First-principles data

## N1 P1 Ti3(110) surface (space group Cmcm), film 12.1 angstroms in thickness
DFT-HSE06 results
N(E) within ~0.2 eV of EF: 0.410 states/eV per atom

## TiIn3Al4N8 (space group P3m1)
DFT-r2SCAN results
atomic volume: 12.6 Å³ per atom

## Ac2 S2 Te1(11-20) surface (space group P-3m1), film 9.7 angstroms in thickness
DFT-r2SCAN results
electron affinity χ: 2.25 eV

## In7N3P3As (space group Cm)
PET-MAD-S 1.6 (machine-learned potential) results
isotropic shear modulus μ (Hill approximation): 37.93 GPa
isotropic Young's modulus in the Voigt–Reuss–Hill (VRH) scheme: 99.15 GPa
Hill-averaged Poisson ratio: 0.307
Vickers hardness (empirical model): 5.728 GPa

## At1 Bi1 S1 (space group P21/m), I_At, 1-in-8 replacement
HISS results
computed maximum gap around the Fermi energy: 2.125 eV
computed E_gap (HOMO-LUMO): 2.125 eV

## Ag1 La1 Zn2(110) surface (space group Fm-3m), film 4.8 angstroms in thickness
DFT-PBEsol results
vacuum work function: 3.23 eV

## ordered LaIn0.5Ga0.5 (space group P4/mmm)
PET-OMat-S (machine-learned potential) results
C44: 33.85 GPa
Hill-averaged Poisson ratio: 0.322
longitudinal wave speed cL in a polycrystal: 3.357 km s⁻¹
transverse elastic wave velocity in the polycrystal: 1.720 km s⁻¹
Debye temperature ΘD from the average sound velocity: 186.8 K

## Br4 Mn1 Rb2 (space group I4/mmm), Ba_Rb, 1-in-8 replacement
vdW-DF-C09 results
remark: doubtful
total spin moment per cell: 0.034 μ_B
maximum local spin moment: 4.219 μ_B